Simulation summary

Compound  Symmetry  System  Functional  Volume per atom [Å3/atom]
V4TiC5  R-3m  at 6 GPa  DFT-PBEsol  8.8